Computed values

Compound & Space group & System & Theory & Remark & Result & expt. \\
\hline
rhombohedral NiGeO3 & R-3, no. 148 & - & r²SCAN & - & volume 10 Å³/atom & - \\
monoclinic In4Ga2AlP7 & Cm, no. 8 & neutral point defect In(i), 42-atom cell, μi = μi(pure element) & vdW-DF-cx & doubtful: it includes the strain energy of another functional's geometry & formation energy 4.0 eV & - \\
monoclinic ordered In0.125Al0.875N & Pm, no. 6 & - & LAK & - & calculated widest gap near the Fermi level 3.551 eV; calculated gap between filled and empty levels 3.551 eV & - \\
monoclinic HfZrAl3 & C2, no. 5 & - & r²SCAN & - & formation energy -0.5 eV/atom & - \\
orthorhombic Bi2O3 & Pbcn, no. 60 & (010) slab, 5.2 Å thick film & HISS & - & calculated band gap 4.5 eV & bulk Bi2O3 (α, monoclinic, P21/c): band gap 2.85 eV \\
orthorhombic Ca3Ag2Zn & Cmmm, no. 65 & (100) slab, 10.2 Å thick film & GGA-PBEsol & - & work function 2.8 eV & - \\
rhombohedral LiSc2NbO6 & R3, no. 146 & neutral point defect V(Sc) (site 2 of 2), 40-atom cell, μi = μi(pure element) & PET-OMat-S (machine-learned potential) & - & formation energy 12.8 eV & - \\
SiBiTe3 & - & sheet & GGA-PBEsol & - & ionization potential 5.3 eV & - \\
ScMo5 & Cmmm & neutral Sc vacancy, 36-atom cell & r2SCAN+SOC & - & density of states within about 0.4 eV of the Fermi level 0.726 states/eV per atom & - \\
rhombohedral Ag4In & R-3m, no. 166 & (10-11) slab, 5.1 Å thick film & HSE & - & work function 4.1 eV & - \\
tetragonal CdSiAs2 & P-4m2, no. 115 & point defect B(Si), 1/8 substitution & LDA & - & density of states within about 0.4 eV of the Fermi level 0.256 states/eV per atom & - \\
tetragonal Mg3PtAu2 & P4/mmm, no. 123 & (110) slab, 9.0 Å thick film & r²SCAN & - & mean distance to the nearest neighbour 2.724 Å; distance between the film's outermost nuclei 6.965 Å; shortest distance between two atoms 2.610 Å & - \\